DFT results

Compound  System  Functional  Remark  Stable charge state for E$_{F}$ from E$_{V}$ to E$_{C}$ in In$_{0.5}$Ga$_{0.5}$As [e]
Ga dangling bond with three As back-bonds plus an added Cl atom near the interface between Al$_{2}$O$_{3}$ and In$_{0.5}$Ga$_{0.5}$As(110)  1.1 Å from interface 1 into the In$_{0.5}$Ga$_{0.5}$As, whose upper (110) face abuts Al$_{2}$O$_{3}$  HISS  one site in one model; shallow levels aren't counted; a lower structure may be missing; the passivant also bonds to other atoms  0.00